Calculated properties

## Ge (Fd-3m), Ge vacancy at the 30° Shockley partial, Burgers vector 1/6⟨112⟩, line along ⟨110⟩, glide plane (111), core structure: glide set, with its core atoms paired along the line, one defect per 16.1 Å of line
HSE06 on r2SCAN geometries results
remark: not checked against measurements; an electronic state is unsure
transition level above the bulk valence band (-2/-3, in the bulk): 0.56 eV

## (101) surface of α-cristobalite SiO2 with 4.9 Q³ silanols/nm², band of the Si-O stretch of OH bonded to Si (mixed with the motion of the slab's own bonds; bend of OH bonded to Si; the highest in wavenumber of 3 such; one mode per cell) at the reacting site after the step O-H* + Si(nPr)(OMe)3 → O-Si(nPr)(OMe)2* + MeOH, cell area 1.6 nm²
DFT-PBEsol results
remark: the product may have lower forms
mean length of the stretching bonds: 1.613 Å

## V_O defect in amorphous In-Ga-Zn oxide, In/Ga/Zn = 2/1/1, 171-atom supercell, sample 6
DD-PBE0 results
remark: a learned potential made the glass; not checked against measurements
long-range migration barrier from the deepest site (charge +2): 1.17 eV

## a free-standing (111) film of 5 cation layers cut from monoclinic (P21/c) ZrO2, 2×1 cell, bare
r2SCAN+rVV10 results
remark: not checked against measurements
surface stress along the cell's 14.66 Å edge (positive if tensile): 4.40 N/m
surface stress perpendicular to the cell's 14.66 Å edge (positive if tensile): 1.80 N/m
magnitude of the shear surface stress along the cell's 14.66 Å edge: 1.38 N/m

## Si2H6 on the 2×1 Si(100) surface, each dimer half OH- and half H-terminated, with the OH ends all on one side of the row, coverage 0.85 per nm², reacted: split into SiH3 (on Si) and SiOH4 (with OH from the surface, unbound), 1 Si-Si bond opened
ωB97M-V//r2SCAN+rVV10 results
remark: not checked against measurements; other products may be lower
reactive adsorption energy from the gas (negative if exothermic): -0.98 eV

## In-Ga-Zn oxide (amorphous, 4:1:1 metal atomic ratio), In atom (neighbours O at 2.10, 2.12, 2.17, 2.18, 2.18 and 2.35 Å; nearest metal In at 3.03 Å), defect-free quenched configuration #3
DFT (r2SCAN) results
remark: not checked against measurements; a learned potential made the glass
initial-state In 1s binding-energy shift (relative to its element's mean in the defect-free film): -0.09 eV

## H2* → 2 H* on F-precovered Mo(110) (7.1 F/nm²), surface cell area 1.12 nm²
rev-vdW-DF2 results
remark: the saddle has no imaginary mode on a rigid slab; the saddle is mainly another motion than the bond's breaking
H-H distance in the transition state (breaking bond): 0.83 Å
net Bader charge on the adsorbate in the transition state: -0.05 e
zero-point correction to the forward barrier: -0.01 eV

## 2H-stacked MoSe2 (P63/mmc) in which nitrogen substitutes for 1.56% of the selenium atoms (impurity density 5.0×10²⁰ cm⁻³), layered bulk, periodic dopants (q = 0), undoped r2SCAN+rVV10 cell, w/o SOC
r2SCAN on r2SCAN+rVV10 geometries results
remark: not checked against measurements; its carriers are neither clearly free nor bound
shift of the conduction band edge on doping (aligned at the host's cores): 0.050 eV
spectral weight kept by the conduction band edge: 93 %
share of the conduction band edge on N: 0.2 %
spin splitting of the conduction band edge (minority minus majority): 0.014 eV

## gas-phase reaction CuCl(PH3) → CuCl + PH3
a collision-limit estimate on ωB97M(2)//PBE0-D3(BJ) results
remark: not checked against measurements
log10 of an upper bound on the high-pressure rate constant in s⁻¹ (200 °C): -3.7
log10 of an upper bound on the high-pressure rate constant in s⁻¹ (300 °C): -0.1
log10 of an upper bound on the high-pressure rate constant in s⁻¹ (400 °C): 2.5

## all-amorphous Al2O3-on-InGa3Zn2O8 stack, O atom (bonded to 4 Al at 1.80 to 2.07 Å; 4.6 Å into the amorphous Al2O3 from the interface) in a stack
hybrid DFT (HSE06) results
remark: one small model of the interface
intrinsic-atomic-orbital (IAO) charge of O (ground state): -0.87 e

## cassiterite (tin dioxide), substitutional Nb impurity at the Sn site, q = +1, defect density 1×10²⁰ cm⁻³, without phonon-carrier scattering, orientational average
HSE06 (partly with r2SCAN force constants) + T-matrix and Boltzmann transport results
remark: the same calculation in r2SCAN missed its lab check on dopants that give free carriers; the defect's scattering is probably a little low; the change in the bonds probably reaches beyond the atoms calculated
lattice thermal conductivity at 300 K (with only the defect's force-constant change): 40.7 W/(m K)

## ruthenium sesquisilicide (Ru2Si3) (#60)
rev-vdW-DF2 results
harmonic enthalpy of formation at 298 K: -0.580 eV/atom

## a-HfO2 with OH coverage of 6.7 nm⁻², surface Hf atom (bonded to 6 O, and to Cl of the adsorbate; 3.3 Å below the adsorbate-free surface's top heavy atom) beside intact adsorbed BCl3, adsorbate coverage of 0.84 per nm²
r2SCAN+rVV10 results
remark: one small patch, and a learned potential made the glass; a bond of the surface opens
shortest bond length Hf-O: 1.99 Å
longest bond length Hf-O: 2.35 Å
bond length Hf-Cl (to the adsorbate): 2.83 Å

## beta-silicon nitride (#176), substitutional As impurity at the N site, N site, CN = 3 (Si), d_avg = 1.74 Å, M = 1 μB (q = -3), 0 μB (q = -4)
DFT (r2SCAN) results
remark: it has rearranged away from the named sites; one charge is never the lowest (negative U); an unsure charge correction
mass-weighted displacement ΔQ between the charge states (-3/-4): 3.89 amu^½ Å
largest displacement of an atom between the charge states (-3/-4): 0.36 Å

## gas-phase reaction Si(CH3)2(N(CH3)2)2 + SiH3OH → Si(CH3)2(OSiH3)(N(CH3)2) + HN(CH3)2, second reactant: a molecular model of a lone silanol, in its smallest model; surface modeled: silica
PW6B95-D3(BJ)//ωB97X-D3(BJ) results
remark: not checked against measurements
reaction enthalpy at 298 K: -68.6 kJ/mol

## parkerite (Ni3Bi2S2), DFT structure at the r2SCAN level, a axis longest and c shortest
HSE06 + Boltzmann transport with a constant mean free path results
remark: the same calculation in r2SCAN missed its lab check
apparent carrier density from the size of the mean Hall coefficient at 295 K: 4.07 ×10²² cm⁻³
Hall mobility at 295 K per nm of mean free path: 0.717 cm²/(V s)

## bare RuAl(110), surface Ru atom (bonded to 6 Al and 4 Ru, and to O and C of the adsorbate; 0.1 Å above the adsorbate-free surface's top heavy atom; one of 2 alike) beside reacted Cr(CO)6 (split into C5CrO5 (on Al and Ru) and CO (on Al and Ru)), coverage 1.00 per nm²
PBEsol ΔSCF on r2SCAN+rVV10 geometries results
remark: its lab check passed, but had no case like this; its calibration, in a metal, may not carry over; other products may be lower
core-level Ru 3d5/2 binding energy (from the Fermi level, calibrated to one measured line): 278.91 eV

## the reaction SiC* → C* + Si* on Si-terminated tetragonal MoSi2(112)
harmonic transition-state theory on r2SCAN+rVV10//rev-vdW-DF2 results
remark: the same calculation in rev-vdW-DF2 missed its lab check on barriers; the surface itself rearranges
log10 of the forward rate constant in s⁻¹ (200 °C): -0.2
log10 of the forward rate constant in s⁻¹ (300 °C): 2.1
log10 of the forward rate constant in s⁻¹ (400 °C): 3.7
log10 of the backward rate constant in s⁻¹ (300 °C, per site at unit coverages): 9.0

## gaseous FeH(CO)2, name: dicarbonylhydridoiron
B2GP-PLYP-D3(BJ)//ωB97X-D3(BJ) results
remark: not checked against measurements; spin-contaminated
anion vertical detachment energy: 1.88 eV

## gas-phase dissociative electron attachment e⁻ + RuCp(allyl)(CO) → RuCp(allyl)⁻ + CO
B2GP-PLYP-D3(BJ)//ωB97X-D3(BJ) results
remark: not checked against measurements
thermochemical threshold energy at 0 K: 1.66 eV

## isolated neutral Rh–La atom pair, lowest-energy spin-unrestricted solution found
scalar-relativistic r2SCAN results
net number of unpaired spins (0.8 Å apart): 2
net number of unpaired spins (0.9 Å apart): 0.00
net number of unpaired spins (1 Å apart): 0.00
net number of unpaired spins (1.1 Å apart): 0.00
net number of unpaired spins (1.2 Å apart): 0.00
net number of unpaired spins (1.3 Å apart): 0.00

## adsorbate-free Cu(111) surface, ordered monolayer of the phosphonic acid C12H27O3P (R-PO(OH)2 → RPO3* + H2, R = dodecyl)
optB88-vdW on rev-vdW-DF2 geometries results
remark: not checked against measurements; a small difference, which magnifies errors
reaction energy per added molecule (on going from 3.64 to 4.55 per nm², negative if favourable): -4.0 eV

## 5-layer stack of WSe2 in AbA BcB CaC AcA BaB stacking, bottom-up stacking notation, uppercase anions
HSE06 on r2SCAN+rVV10 geometries results
remark: not checked against measurements
valence band maximum relative to the vacuum above (at Γ): -5.211 eV
share of the valence band maximum on layer 1 from the bottom: 3 %
share of the valence band maximum on layer 2 from the bottom: 19 %
share of the valence band maximum on layer 3 from the bottom: 40 %
share of the valence band maximum on layer 4 from the bottom: 32 %
share of the valence band maximum on layer 5 from the bottom: 6 %

## gaseous PMe⁺, doublet, cation of: methylphosphorus
ωB97X-D3(BJ) results
zero-point energy: 0.918 eV
lowest harmonic wavenumber: 351 cm-1
highest harmonic wavenumber: 3147 cm-1

## reaction CpH* → (Cp)* + H* on Mo/N-terminated β-Mo2N(001)
RPBE//rev-vdW-DF2 results
remark: not checked against measurements
reaction energy (each species adsorbed separately): 0.25 eV

## the gas-phase dissociation MoBr3 → MoBr2 + Br
r2SCAN-D4//ωB97X-D3(BJ) results
remark: not checked against measurements
bond dissociation energy at 0 K: 3.43 eV

## amorphous Al2O3 with 7.2 F per nm², surface Al atom (bonded to F and 4 O, and to Cl of the adsorbate; 1.7 Å below the adsorbate-free surface's top heavy atom) beside intact adsorbed AlCl3, coverage 0.90 per nm²
PBEsol ΔSCF on r2SCAN+rVV10 geometries results
remark: its lab check passed, but had no case like this; one small patch, and a learned potential made the glass; the surface is metastable, as it has a lower form; a bond of the surface opens
core-level Al 2p3/2 binding-energy shift (relative to the substrate's own line): 0.54 eV

## monoclinic (P21/c) ZrO2 with Ge on 12.5% of the cation sites, with the dopants filling adjacent cation planes in turn, normal to the polar phase's a axis, stress-free, Zr28Ge4O64 cell
DFT (r2SCAN) results
remark: not checked against measurements
energy relative to the polar Pca21 phase: -30.4 meV per formula unit

## amidinate species AlH2(Me-amd) adsorbed on a (0001)-oriented ruthenium surface, Me-amd: N,N'-dimethylacetamidinate
RPBE//rev-vdW-DF2 results
remark: the same calculation in rev-vdW-DF2 missed its lab check on binding energies; some starts fell apart, so it may be short-lived
harmonic free energy of adsorption at 10 Pa (200 °C): -1.29 eV
harmonic free energy of adsorption at 10 Pa (300 °C): -1.02 eV
harmonic free energy of adsorption at 10 Pa (400 °C): -0.76 eV

## tetragonal (P42/nmc) HfO2 with Cr on 12.5% of the cation sites and compensating vacancies on 3.12% of the O sites, stress-free, one quasi-random Hf28Cr4O62 cell
r2SCAN+rVV10 results
remark: the tetragonal cell is distorted, and is tetragonal only on average
density: 9.895 g/cm³
effective polar phonon frequency: 280 cm-1

## isolated neutral As–Bi atom pair, energies in the center-of-mass system, collision at zero impact parameter, lowest state found
scalar-relativistic CCSD(T) results
remark: not checked against measurements
distance of closest approach (at 300 eV): 0.951 Å

## amorphous Ga2O3, O atom (neighbours Ga at 1.90 Å (which has 5 O), Ga at 2.00 Å (5 O), Ga at 2.09 Å (5 O), Ga at 2.16 Å (4 O); 2.52 Å from the defect) at an O vacancy holding one H (charge 0; as H on metal; the missing O was bonded to 3 Ga; nearest metals Ga at 1.9 Å, Ga at 2.0 Å, Ga at 2.4 Å, Ga at 3.4 Å and Ga at 3.6 Å)
LAK on r2SCAN geometries results
remark: not checked against measurements; a learned potential made the glass; it may ionize in a larger cell; this form is never the stable one in HSE06
isotropic ¹⁷O hyperfine coupling: -76.9 MHz
principal ¹⁷O hyperfine value (smallest in size): -68.6 MHz
principal ¹⁷O hyperfine value (middle in size): -68.7 MHz
principal ¹⁷O hyperfine value (largest in size): -93.5 MHz